* ordered WS0.5Te1.5 in #6, 2D form, 2 layers: r2SCAN+D3(BJ) theoretical E_gap 0.00 eV
* Ta2TiC2Si in #107, neutral vacancy on the titanium sublattice, 30-atom cell, from the pure elements: HSE06 (remark: doubtful: it includes the strain energy of another functional's geometry) E_form 7.14 eV
* Cu2Al2SeTe3 in C2: PBEsol formation enthalpy -0.36 eV per atom
* ZrNb3Ta2Au4 in #38: r2SCAN+SOC (remark: doubtful: it includes the strain energy of another functional's geometry) formation enthalpy -0.25 eV per atom